Computed values

BaCdGa3 in F222, no. 22
functional: PET-OMAD-S (machine-learned potential)
volume: 23 Å³ per atom

Ge2AlTaO6 in R-3m, no. 166
functional: PBEsol
density: 6.310 g/cm³
mean distance to the nearest neighbour: 1.957 Å
lattice constant a: 5.502 Å
lattice constant c: 13.53 Å
mean distance from the Ge site to its 12 nearest neighbours: 2.691 Å

MgZnCd2S3Se in Cm, no. 8
functional: PBEsol
hole mass (harmonic mean over directions): 0.331 m_e
shear modulus (Hill average): 19.82 GPa
Young's modulus (Hill average): 53.65 GPa
highest zone-centre vibration of the computed cell: 344.8 cm⁻¹
energy of mixing from MgCd3S3Se and MgZn3S3Se in the Cm structure: 0.133 meV/atom
Poisson's ratio (Hill average): 0.353

LuNbSe4 in C2/c, no. 15
functional: optB88-vdW
computed band gap: 0.0 eV